Calculated properties

## triclinic P₄O₇S (space group P1̄, No. 2), (012̄) surface plane
r²SCAN+rVV10 results
γ_surf: 0.1 J/m2

## hexagonal LaAu₂Al₃ (space group P6/mmm, No. 191), (303̄1) surface plane
r2SCAN results
γ_surf: 1.2 J/m2

## thiospinel CuTi2S4 (space group Fd-3m), (311) surface
r2SCAN results
γ_surf: 0.7 J/m2

## tetragonal Hg₂SnSiAs₄ (space group I4̄, No. 82), (110) surface plane
r²SCAN+rVV10 results
γ_surf: 0.6 J/m2

## rhombohedral ZnIn₂SnO₆ (space group R3, No. 146), (101̄7) surface plane
r²SCAN+rVV10 results
γ_surf: 1.4 J/m2

## Hf3GeC2 (space group P63/mmc), (0001) surface
r2SCAN results
γ_surf: 2.4 J/m2

## tetragonal BaAgInSn₂ (space group I4mm, No. 107), (100) surface plane
r2SCAN results
γ_surf: 0.6 J/m2

## tetragonal Mn₄RuAl₅ (space group P4/m, No. 83), (121) surface plane
r2SCAN results
γ_surf: 1.7 J/m2

## orthorhombic Ag₂HgGeS₄ (space group Pna2₁, No. 33), (210) surface plane
r2SCAN results
γ_surf: 0.2 J/m2

## wurtzite-kesterite Ag₂ZnSiS₄, (010) surface plane
r²SCAN+rVV10 results
γ_surf: 0.4 J/m2

## monoclinic C₆O₃N₆ (space group P2₁, No. 4), (100) surface plane
r²SCAN+rVV10 results
γ_surf: 0.2 J/m2

## orthorhombic Sc₄MgIn₃ (space group Pmma, No. 51), (100) surface plane
r²SCAN+rVV10 results
γ_surf: 1.3 J/m2

## monoclinic Sc₅O₇ (space group C2/m, No. 12), (201̄) surface plane
r2SCAN results
γ_surf: 1.2 J/m2

## hexagonal ThFe₄Co (space group P6̄m2, No. 187), (202̄1) surface plane
r2SCAN results
γ_surf: 2.0 J/m2

## cubic HfNb₂Mo (space group Fm3̄m, No. 225), (310) surface plane
r2SCAN results
γ_surf: 2.3 J/m2

## cubic AlZr₃N₄ (space group Pm3̄m, No. 221), (110) surface plane
r2SCAN results
γ_surf: 1.2 J/m2